Calculated properties

bare m-HfO2(-111) surface, N atom (in C6H18HfN3; bonded to 2 C and Hf) of the adsorbed product of the step Hf(NMe2)4 → Hf(NMe2)3* + NMe2*, at a coverage of 0.76/nm² / PBEsol ΔSCF on r2SCAN+rVV10 geometries (remark: its lab check passed, but had no case like this; the product may have lower forms) / N 1s XPS peak position on a binding-energy scale zeroed at the adsorbate-free surface's vacuum level and calibrated with one measured line 403.15 eV